Simulation summary

1. MnRhZn2 (P4/mmm): PBEsol formation energy -0.17 eV atom⁻¹
2. AuSF (C2/m): rVV10 formation energy -0.54 eV atom⁻¹
3. Mg2La3Sn (Cmmm): SOGGA (remark: doubtful: it includes the strain energy of another functional's geometry) formation energy -0.36 eV atom⁻¹
4. BaCa2Zn2Cd2 (R-3m): PET-MAD-S 1.6 (machine-learned potential) formation energy -0.25 eV atom⁻¹
5. TaOF2 (P4/mmm): PBEsol formation energy -2.77 eV atom⁻¹
6. WCo5 (Cmmm): LDA (remark: doubtful: it includes the strain energy of another functional's geometry) formation energy -0.05 eV atom⁻¹
7. TiPt2Se3S3 (R-3), 2 + 2 superlattice: rev-vdW-DF2 formation energy -0.65 eV atom⁻¹
8. K2AlInSb2 (Cm), 3 + 3 superlattice: PBEsol formation energy -0.31 eV atom⁻¹